Formula  Space group  Case  Method  Remark  A_iso(²⁹Si) [MHz]  ²⁹Si dipolar hyperfine coupling T (A∥ = a_iso + 2T) [MHz]
diamond cubic Si  #227  substitutional Co (Co_Si), charge -2, spin 3/2, about Td symmetry, nucleus: Si with 1 Co at 2.31 Å and 3 Si at 2.34 to 2.35 Å, 2.31 Å from the atom with the most spin, mean of 4 alike  DD-PBE0 on HSE06 geometries  sensitive to the k-mesh; rough, as it's sensitive to the k-mesh; the isotropic part lacks core polarization  -11.0  -2.84
4H-SiC  -  C vacancy neighboring the Si vacancy (V_C–V_Si), 4H polytype, charge -1, spin 1/2, on the quasi-cubic site of C and the quasi-cubic site of Si, about Cs symmetry, nucleus: Si with 4 C at 1.78 to 1.91 Å, 3.69 Å from the atom with the most spin, mean of 2 alike  DD-PBE0 on HSE06 geometries  the isotropic part lacks core polarization  5.21  -0.24
β-Si3N4  -  P atom occupying a Si lattice site neighboring H at an interstitial site (P_Si–H_i), charge +1, spin 1/2, about C1 symmetry, nucleus: Si with 4 N at 1.73 to 1.74 Å, 2.66 Å from the atom with the most spin  PBEsol on HSE06 geometries  this charge is never the stable one; the isotropic part lacks core polarization  -2.71  -0.52
α-quartz SiO2  #154  Si vacancy neighboring H at an interstitial site (V_Si–H_i), charge -2, spin 1/2, about C1 symmetry, nucleus: Si with 5 O at 1.63 to 1.87 Å, 1.64 Å from the atom with the most spin  r2SCAN on HSE06 geometries  the isotropic part lacks core polarization  48.8  -0.97
Si2N2O  #36  O vacancy neighboring the Si vacancy (V_O–V_Si), charge 0, spin 1, about C1 symmetry, nucleus: Si with 1 O at 1.63 Å and 3 N at 1.69 to 1.74 Å, 1.69 Å from the atom with the most spin, the lower in isotropic coupling's size of 2 such  DD-PBE0 on HSE06 geometries  the ground state is unsure; the isotropic part lacks core polarization  16.2  -1.32